At the transition-state theory on r²SCAN+rVV10 level, the reaction C4H11O3Si* + H2 → Si(nBu)(OH)3 + H* at a full inhibitor layer of butyltrihydroxysilane (bound by Si(nBu)(OH)3 → SiC4H11O3* + ½ H2; 5.4 per nm²) on clean (110) surface of tungsten (surface cell area 1.48 nm², p = 10 Pa) (remark: this method missed its lab check on layers' densities and losses; a higher saddle may lie on the way; may be too slow, as its settled product isn't used) shows a log10 of the net rate per site in s⁻¹, ignoring competing reactions (150 °C) of -19.2, a log10 of the net rate per site in s⁻¹, ignoring competing reactions (250 °C) of -13.1, a log10 of the net rate per site in s⁻¹, ignoring competing reactions (350 °C) of -9.2 and a log10 of the net rate per site in s⁻¹, ignoring competing reactions (450 °C) of -7.2.

At the transition-state theory on rev-vdW-DF2//r²SCAN+rVV10 level, the reaction C6H6O3P* + H* → C6H6 + HO3P* at a full inhibitor layer of phenylphosphonic acid (bound by PhPO3H2 + OH* → PC6H5O3* + H* + H2O; 3.3 per nm²) on OH-terminated amorphous HfO₂ (6.7 OH nm⁻²) (lateral cell area: 1.19 nm²) (remark: r2SCAN+rVV10 missed its lab check on layers' densities and losses; one patch of a glass that a learned potential made; other bonds change too; the loss may only thin the layer) shows a log10 of the net rate per site in s⁻¹, ignoring competing reactions (150 °C) of -14.1, a log10 of the net rate per site in s⁻¹, ignoring competing reactions (250 °C) of -8.9, a log10 of the net rate per site in s⁻¹, ignoring competing reactions (350 °C) of -5.3 and a log10 of the net rate per site in s⁻¹, ignoring competing reactions (450 °C) of -2.8.

According to transition-state theory on r²SCAN+rVV10, the reaction Ru(EtCp)2 → C14H17Ru* + H* (by C-H scission; Ru(EtCp)2 = bis(ethylcyclopentadienyl)ruthenium) at a full inhibitor layer of isopropanol (bound by iPrOH → C3H7O* + ½ H2; 3.4 per nm²), less one molecule per cell, on bare Cu(111) (1.48 nm² cell, gas at 10 Pa) (remark: not checked against measurements; assumes that the H is carried off; the inhibitors move aside, over an unknown barrier; with estimated vibrations) has a log10 of the net rate per site in s⁻¹, ignoring competing reactions (150 °C) of -3.0, a log10 of the net rate per site in s⁻¹, ignoring competing reactions (250 °C) of -2.5 and a log10 of the net rate per site in s⁻¹, ignoring competing reactions (350 °C) of -2.2.

According to transition-state theory on HSE06-D3(BJ)//r²SCAN+rVV10, the reaction O-[C3H9Si]* + Ni(dmap)2 → O-Ni(dmap)* + [C3H9Si]dmap (Ni(dmap)2 = bis(1-dimethylamino-2-propoxo)nickel) at a full inhibitor layer of (dimethylamino)trimethylsilane (bound by SiMe3(NMe2) + H* → SiC3H9* + C2H7N; 0.7 per nm²) on methylated a-SiO₂ slab modeling SiOCH, bearing 2.8 Si-CH₃ groups and 1.4 OH groups per nm² (surface cell area 1.45 nm², p = 10 Pa) (remark: not checked against measurements; an unconfirmed saddle; one patch of a glass that a learned potential made; the separated products may be too high; the slab may have a lower form; with estimated vibrations) has a log10 of the net rate per site in s⁻¹, ignoring competing reactions (150 °C) of -17.6, a log10 of the net rate per site in s⁻¹, ignoring competing reactions (250 °C) of -14.5 and a log10 of the net rate per site in s⁻¹, ignoring competing reactions (350 °C) of -12.4.